Relaxed structures from a DFT study of these cases:
- the reaction Mn(PF3)* + PF3(g) → Mn(PF3)2* at a top Mn atom (originally bonded to 5 Cl) on MnCl2(10-14)
- the reaction Mn(PF3)2* + 2 Cl* → Mn vacancy + MnCl2(PF3)2(g) at a top Mn atom (originally bonded to 5 Cl) on MnCl2(10-14)
- the reaction Mn* + 2 Cl* → Mn vacancy + MnCl2(g) at a top Mn atom (originally bonded to 5 Cl) on MnCl2(10-14)
- the reaction Mn* + 2 Cl* + 2 PF3(g) → Mn vacancy + MnCl2(PF3)2(g) at a top Mn atom (originally bonded to 5 Cl) on MnCl2(10-14)
- the etch reaction MnCl2(s) + 2 PF3(g) → MnCl2(PF3)2(g) of bulk MnCl2 (R-3m)
- a top Mn atom (originally bonded to 5 Cl) carrying 1 PF3 on MnCl2(10-14)
- a top Mn atom (originally bonded to 5 Cl) carrying 2 PF3 on MnCl2(10-14)

They can include metastable forms and reference structures, such as a clean host or a free molecule. Learned potentials proposed many of the starting structures, and made any amorphous part.

A slab (48 Cl, 6 F, 24 Mn and 2 P atoms, net moment 120 μB), relaxed in r2SCAN+rVV10 with the first 18 atoms held:
80
Lattice="13.1473 0 0 5.2802 12.0403 0 0 0 27.5" pbc="T T F"
Cl 13.055 0.14 6
Cl 2.979 2.147 6
Cl 6.051 4.154 6
Cl 9.121 6.161 6
Cl 12.193 8.168 6
Cl 15.264 10.174 6
Cl 8.175 0.903 6.336
Cl 11.246 2.909 6.336
Cl 14.317 4.916 6.336
Cl 4.241 6.923 6.336
Cl 7.312 8.93 6.336
Cl 10.383 10.937 6.336
Mn 10.707 0.38 6.488
Mn 13.779 2.386 6.488
Mn 3.703 4.393 6.488
Mn 6.774 6.4 6.488
Mn 9.845 8.407 6.488
Mn 12.916 10.414 6.488
Mn 8.031 1.121 8.828
Mn 11.089 3.147 8.795
Cl 8.596 3.578 8.832
Mn 14.171 5.146 8.835
Cl 11.694 5.599 8.843
Mn 4.08 7.172 8.847
Mn 7.143 9.181 8.835
Mn 10.238 11.166 8.83
Cl 10.54 0.642 8.929
Cl 5.543 1.567 8.892
Cl 13.601 2.649 8.926
Cl 3.52 4.669 8.925
Cl 6.578 6.692 8.921
Cl 14.761 7.607 8.933
Cl 9.657 8.69 8.919
Cl 12.756 10.68 8.925
Cl 7.745 11.626 8.934
Cl 4.662 9.638 8.969
Cl 11.008 3.241 11.297
Cl 9.108 6.161 11.35
Cl 7.995 1.23 11.374
Mn 8.532 3.691 11.376
Cl 6.034 4.123 11.371
Cl 14.091 5.201 11.379
Mn 11.619 5.682 11.395
Cl 4.035 7.224 11.403
Cl 12.213 8.136 11.398
Cl 7.116 9.233 11.379
Cl 10.231 11.231 11.369
Mn 5.52 1.626 11.458
Mn 14.718 7.659 11.505
Mn 4.622 9.711 11.532
Mn 7.731 11.659 11.484
Cl 3.007 2.099 11.556
Cl 13.131 0.149 11.83
Cl 15.293 10.126 11.761
Mn 5.926 4.381 13.821
Mn 8.946 6.363 13.804
Cl 8.425 3.861 13.907
Cl 11.461 5.79 13.906
Mn 11.997 8.283 13.853
Cl 5.549 1.798 13.988
Mn 3.091 2.192 14.031
Cl 14.512 7.544 14.035
Cl 4.679 9.635 13.999
Cl 7.963 11.626 13.983
F 11.302 2.654 14.139
F 9.764 0.872 14.185
Cl 6.614 6.619 14.332
Mn 15.135 9.903 14.329
Cl 12.76 10.475 14.309
Cl 3.611 4.528 14.37
Cl 9.672 8.557 14.407
Mn 5.525 11.947 14.392
P 11.139 1.263 14.816
Cl 1.028 2.164 15.221
F 10.709 1.767 16.216
Cl 15.773 10.771 16.362
P 5.809 11.253 16.955
F 7.282 11.461 17.42
F 5.588 9.818 17.496
F 12.959 0.048 18.048

A slab (48 Cl, 6 F, 24 Mn and 2 P atoms, net moment 120 μB), relaxed in r2SCAN+rVV10 with the first 18 atoms held:
80
Lattice="13.1473 0 0 5.2802 12.0403 0 0 0 27.5" pbc="T T F"
Cl 13.055 0.14 6
Cl 2.979 2.147 6
Cl 6.051 4.154 6
Cl 9.121 6.161 6
Cl 12.193 8.168 6
Cl 15.264 10.174 6
Cl 8.175 0.903 6.336
Cl 11.246 2.909 6.336
Cl 14.317 4.916 6.336
Cl 4.241 6.923 6.336
Cl 7.312 8.93 6.336
Cl 10.383 10.937 6.336
Mn 10.707 0.38 6.488
Mn 13.779 2.386 6.488
Mn 3.703 4.393 6.488
Mn 6.774 6.4 6.488
Mn 9.845 8.407 6.488
Mn 12.916 10.414 6.488
Mn 8.022 1.129 8.836
Mn 11.09 3.147 8.796
Cl 8.602 3.579 8.845
Mn 14.174 5.134 8.828
Cl 11.698 5.603 8.835
Mn 4.09 7.147 8.831
Mn 7.15 9.184 8.835
Mn 10.219 11.183 8.847
Cl 10.538 0.647 8.925
Cl 5.531 1.576 8.935
Cl 13.605 2.644 8.929
Cl 3.522 4.646 8.925
Cl 6.59 6.684 8.919
Cl 14.765 7.592 8.895
Cl 9.655 8.703 8.921
Cl 4.669 9.615 8.932
Cl 12.737 10.692 8.925
Cl 7.727 11.641 8.97
Cl 11.036 3.26 11.298
Cl 9.123 6.171 11.35
Cl 8.004 1.222 11.381
Mn 8.556 3.678 11.397
Cl 6.07 4.122 11.399
Cl 14.086 5.21 11.373
Mn 11.618 5.71 11.38
Cl 4.032 7.179 11.369
Cl 12.225 8.17 11.37
Cl 7.111 9.227 11.377
Cl 10.19 11.245 11.403
Mn 5.503 1.635 11.509
Mn 14.719 7.639 11.454
Mn 4.643 9.638 11.483
Mn 7.677 11.703 11.532
Cl 15.296 10.126 11.555
Cl 13.015 0.073 11.824
Cl 3.01 2.098 11.766
Mn 9.004 6.406 13.804
Mn 12.033 8.374 13.818
Cl 8.518 3.872 13.907
Mn 6.019 4.383 13.856
Cl 11.503 5.878 13.909
Cl 5.689 1.779 14.036
Cl 14.55 7.681 13.986
Cl 4.578 9.416 13.98
Mn 15.178 10.089 14.031
Cl 7.72 11.617 13.996
F 11.453 2.761 14.143
F 13.699 3.463 14.206
Mn 3.28 2.151 14.333
Cl 3.705 4.558 14.321
Cl 9.706 8.646 14.331
Cl 6.703 6.624 14.41
Cl 12.83 10.552 14.371
Mn 5.266 11.779 14.388
P 12.792 2.347 14.817
Cl 16.034 11.97 15.218
F 12.498 2.919 16.225
Cl 2.223 1.908 16.364
P 5.798 11.21 16.948
F 5.024 9.936 17.403
F 7.206 10.834 17.472
F 13.193 0.147 18.055

A slab (48 Cl, 6 F, 24 Mn and 2 P atoms, net moment 120 μB), relaxed in r2SCAN+rVV10 with the first 18 atoms held:
80
Lattice="13.1473 0 0 5.2802 12.0403 0 0 0 27.5" pbc="T T F"
Cl 13.055 0.14 6
Cl 2.979 2.147 6
Cl 6.051 4.154 6
Cl 9.121 6.161 6
Cl 12.193 8.168 6
Cl 15.264 10.174 6
Cl 8.175 0.903 6.336
Cl 11.246 2.909 6.336
Cl 14.317 4.916 6.336
Cl 4.241 6.923 6.336
Cl 7.312 8.93 6.336
Cl 10.383 10.937 6.336
Mn 10.707 0.38 6.488
Mn 13.779 2.386 6.488
Mn 3.703 4.393 6.488
Mn 6.774 6.4 6.488
Mn 9.845 8.407 6.488
Mn 12.916 10.414 6.488
Mn 8.016 1.136 8.835
Mn 11.069 3.178 8.781
Cl 8.564 3.598 8.849
Mn 14.167 5.154 8.834
Mn 4.09 7.151 8.839
Mn 7.156 9.168 8.823
Mn 10.234 11.167 8.839
Cl 10.523 0.667 8.927
Cl 5.524 1.578 8.946
Cl 13.588 2.67 8.926
Cl 3.515 4.656 8.929
Cl 11.691 5.64 8.85
Cl 6.591 6.665 8.918
Cl 14.762 7.613 8.946
Cl 9.675 8.681 8.918
Cl 4.666 9.605 8.906
Cl 12.75 10.691 8.929
Cl 7.755 11.624 8.908
Cl 10.982 3.308 11.262
Cl 7.146 9.182 11.334
Cl 7.986 1.235 11.384
Mn 8.509 3.701 11.394
Cl 14.089 5.22 11.385
Mn 11.62 5.729 11.396
Cl 9.105 6.186 11.445
Cl 4.056 7.212 11.38
Cl 10.192 11.222 11.381
Mn 5.488 1.603 11.515
Cl 6.013 4.106 11.507
Mn 14.753 7.656 11.513
Cl 12.25 8.179 11.508
Mn 4.669 9.712 11.457
Mn 7.656 11.663 11.459
Cl 13.109 0.055 11.604
Cl 2.991 2.07 11.784
Cl 15.328 10.13 11.782
F 10.777 1.42 13.544
F 12.79 2.743 13.535
Cl 8.523 3.772 13.934
Cl 11.549 5.744 13.935
Mn 9.033 6.295 13.907
Mn 5.99 4.247 13.972
Mn 12.134 8.253 13.973
Cl 4.781 9.441 13.95
Cl 7.856 11.453 13.952
Cl 5.626 1.652 14.068
Cl 14.657 7.55 14.068
P 12.1 1.606 14.338
Mn 3.167 1.962 14.304
Mn 15.358 9.927 14.306
Cl 6.715 6.476 14.549
Cl 3.681 4.329 14.596
Cl 9.801 8.488 14.55
Cl 12.985 10.404 14.597
Mn 5.572 11.587 14.937
F 11.558 2.439 15.526
Cl 1.552 1.657 16.052
Cl 16.291 11.281 16.051
P 6.351 10.42 17.133
F 5.896 8.96 17.39
F 7.873 10.275 17.389
F 5.916 11.075 18.469

A molecule (2 Cl, 6 F, 1 Mn and 2 P atoms, net moment 5 μB), relaxed in r2SCAN+rVV10:
11
pbc="F F F"
Mn 0.468 -1.311 0.281
Cl 1.662 -0.879 -1.561
Cl -0.146 -2.645 1.913
P 1.277 1.023 1.16
F 0.959 1.709 2.519
F 0.959 2.203 0.201
F 2.824 1.106 1.189
P -1.62 -0.462 -1.066
F -1.45 0.93 -1.73
F -3.093 -0.335 -0.582
F -1.84 -1.339 -2.324

A molecule (2 Cl, 6 F, 1 Mn and 2 P atoms, net moment 3 μB), relaxed in r2SCAN+rVV10:
11
pbc="F F F"
Mn 0 0.005 -0.005
Cl 0.006 1.54 1.54
Cl -0.006 -1.551 -1.529
P 2.256 -0.162 -0.109
F 2.936 0.091 -1.48
F 2.889 -1.539 0.219
F 3.137 0.746 0.783
P -2.256 0.167 0.104
F -2.929 -0.148 1.465
F -3.135 -0.703 -0.828
F -2.898 1.554 -0.161
